DFT results

Ti₃Co₂Ag [P4/mmm]
functional: r²SCAN
lattice parameter along the a axis: 2.934 Å
unit-cell parameter c: 10.19 Å
crystal density: 6.987 g cm⁻³
average nearest-neighbour interatomic distance: 2.627 Å
mean Ag–neighbor distance (14 nearest neighbors): 3.023 Å

Cd₂AsI [I-42d]
functional: HSE
lattice parameter along the a axis: 6.513 Å
unit-cell parameter c: 12.99 Å
crystal density: 5.145 g cm⁻³
average nearest-neighbour interatomic distance: 2.707 Å
mean As–neighbor distance (4 nearest neighbors): 2.568 Å